Si, B–Si defect pair (B_Si–Si_i), charge 0, spin 1/2, about Cs symmetry, nucleus: Si with 4 Si at 2.33 to 2.36 Å, 3.25 Å from the atom with the most spin
functional: r²SCAN on HSE06 geometries
remark: this charge is never the stable one; the isotropic part lacks core polarization
isotropic HFCC of ²⁹Si: -84.7 MHz
anisotropic ²⁹Si hyperfine constant b (A∥ = a + 2b): -17.0 MHz